Compound; Case; Method; Remark; Binding energy Eb vs. H_i located 7.0 Å into the Si (EF at mid-gap of Si, positive = bound) [eV]; Hydrogen binding energy relative to its interstitial position 7.0 Å into the silicon (Fermi energy at the conduction-band minimum of Si, positive if favourable) [eV]
O vacancy with added H near the interface of SiO2 on Si(001) (model 2); d_int = 0.8 Å (in Si, from interface #1); HSE06; "one site in one model; the passivant doesn't stay bonded at the defect; includes a wider rearrangement of the stack; not checked against measurements"; 0.85; 0.94